DD-PBE0 on HSE06 geometries predicts that C on B's site next to C on B's site in h-BN (P63/mmc) (at the measured lattice, charge +1, spin 1/2, about C2v symmetry, nucleus: B with 3 N at 1.43 to 1.46 Å, 2.46 Å from the atom with the most spin) has an isotropic component of the boron-11 hyperfine interaction of -3.50 MHz, an axial part b of the boron-11 hyperfine tensor (where A∥ = a + 2b) of -0.71 MHz, a C$_{Q}$(¹¹B) of 3.61 MHz and a site spin magnetisation (Voronoi-cell integration) of 0.003 electrons.